Simulation summary

the reaction RhCl2* → RhCl* + Cl* on Al/Rh-terminated RhAl(110) precovered with 4.9 I per nm² (1.01 nm² cell) was studied in rev-vdW-DF2 (remark: the saddle has no imaginary mode on a rigid slab), where its r(Rh···Cl) of the scissile bond in the transition structure equals 2.97 angstrom, its q_Bader(ads) at the TS equals -1.53 e and its ZPE difference between transition state and initial state equals -0.02 eV.